Calculated properties

| formula | symmetry | functional | result |
|---|---|---|---|
| PdPtSe4 | P21/c | DFT-PBEsol | average distance between Pd and its 6 nearest neighbours 2.557 Å; average distance between Pt and its 6 nearest neighbours 2.534 Å |
| As2 Cu1 P2 Pd5 | Fmm2, No. 42 | DFT-PBEsol | average distance between Pd and its 6 nearest neighbours 2.546 Å |